r²SCAN run on Sr3ZrSn2O9 (space group Pmm2, orthorhombic) (remark: doubtful) finished: incompressibility = 166 GPa
LDA run on ordered CdSe0.5Te0.5 (space group P3m1, trigonal) (remark: doubtful: the gap is so narrow that the bands may be crossed or inverted) finished: calculated Eg (direct) = 0.088 eV